Computed values

- Ga$_{2}$NP in R3m, +3% biaxial strain in the (0001) plane: mBJ calculated energy band gap 0.00 eV
- SrMg$_{2}$Sn$_{2}$ in I4/mmm: r²SCAN-L calculated energy band gap 0.00 eV
- ScPt2In in I-4m2: DFT-LDA calculated energy band gap 0.00 eV
- Hf$_{2}$In$_{2}$N in R$\bar{3}$m, on the lattice of Ti2In2N: DFT (r2SCAN) calculated energy band gap 0.00 eV